{"compound": "interstitial H at the coincidence interface of C54 TiSi2(001) with Ta-terminated WC-type TaN(0001)", "system": "most stable site, one solute atom per 1.38 nm², matched at 7:19 surface cells, rotated by 4.2°, TaN strained by -1.2% and -1.8%, with a the shortest axis and c the longest", "method": "r2SCAN meta-GGA", "remark": "an idealized interface, with no sites tried inside the TaN; the host has moments that may be an artifact", "shortest H-Ta distance from the solute [Å]": 1.92, "shortest H-Ti distance from the solute [Å]": 1.94, "shortest H-Si distance from the solute [Å]": 2.43, "Bader charge of the H solute [e]": -0.67, "Voronoi volume of the H solute [Å³]": 9.6}
{"compound": "polar orthorhombic (Pca21) ZrO2 with Ce on 6.25% of the cation sites", "system": "stress-free, one quasi-random Zr30Ce2O64 cell, lowest unconstrained path found for polarization reversal in 32 formula units", "method": "r2SCAN+rVV10", "volume per cation site (at the transition state) [Å³]": 34.40, "calculated band gap (at the transition state) [eV]": 2.57}
{"compound": "Ir(CH2CHCH2)2(CH2CCH2) adsorbed on Ir(211)", "method": "optB88-vdW//rev-vdW-DF2", "remark": "the same calculation in rev-vdW-DF2 missed its lab check", "formation energy (against Ir(s), CH4(g) and H2(g)) [eV]": 5.27}
{"compound": "amorphous SiO2 surface with an OH density of 4.1 nm⁻²", "system": "etch step (*O)3Si(OH) + HF(g) + H2O(g) → (*O)2SiF(OH) + *OH + H2O(g) (HF breaking the Si-O back bond, with H2O as the proton's relay), reactant-state bonds at one Si centre: r(Si–O) = 1.59/1.61/1.64/1.65 Å, cell area = 1.45 nm²", "method": "rev-vdW-DF2//r2SCAN+rVV10", "remark": "not checked against measurements; one patch of a glass that a learned potential made; one site of one small amorphous model; the surface is metastable, as it has a lower form", "co-adsorption energy of both molecules before reaction (negative if bound) [eV]": -1.37, "reaction energy (from the separated reactants to the separated products) [eV]": -1.03, "reaction energy (from the separated reactants to the separated products, at the best site found) [eV]": -1.34, "reaction energy (from the separated reactants to the adsorbed products, before desorption) [eV]": -1.78}
{"compound": "bare tungsten(110)", "system": "reaction [C5H4N]* + MoF6 → F* + [C5H4N]MoF5* at a full inhibitor layer of pyridine (bound by pyridine → C5H4N* + ½ H2; 4.7 per nm²), at a gas pressure of 10 Pa, in a 1.48 nm² simulation cell", "method": "transition-state theory on r2SCAN+rVV10", "remark": "not checked against measurements; each molecule is taken to wait as the bound ion; no saddle was found; the adsorbed precursor is ionized, so this holds only at about one per cell; the product can fall back, so it assumes a further step that takes 1 s; the products lie above the transition state; with estimated vibrations", "log10 of the net rate per site in s⁻¹, ignoring competing reactions (250 °C)": -9.4, "log10 of the net rate per site in s⁻¹, ignoring competing reactions (400 °C)": -7.6, "log10 of the net rate per site in s⁻¹, ignoring competing reactions (550 °C)": -6.5}
{"compound": "amorphous In-Ga-Zn oxide (In:Ga:Zn = 1:2:1)", "system": "O atom (bonded to 3 In and 1 Ga at 1.89 to 2.37 Å), defect-free, quenched sample 1", "method": "r2SCAN meta-GGA", "remark": "such values missed their lab check; a learned potential made the glass", "quadrupole coupling C_Q of ¹⁷O [MHz]": 4.71, "field-gradient asymmetry η": 0.66}
{"compound": "Sc-substituted wurtzite AlN (50% cation-site substitution)", "system": "(0001)-oriented film at +1% epitaxial strain, biaxial, one Al24Sc24N48 special quasirandom structure, uniform switching through the hexagonal layered (h-BN-type) phase", "method": "r2SCAN+rVV10", "remark": "not checked against measurements", "switching barrier [meV per formula unit]": 40.7, "energy of the reversed state relative to the start, with the dopants left in place [meV per formula unit]": 1.4}
{"compound": "N on O's site near the interface of amorphous Al2O3 on amorphous InGaZnO4", "system": "6.5 Å into the amorphous InGaZnO4 from interface 1", "method": "HISS", "remark": "one site in one model; shallow levels aren't counted; includes a wider rearrangement of the stack", "stable charge with the Fermi level at the VBM of amorphous InGaZnO4 [e]": 4, "stable charge with the Fermi level at the CBM of amorphous InGaZnO4 [e]": -1}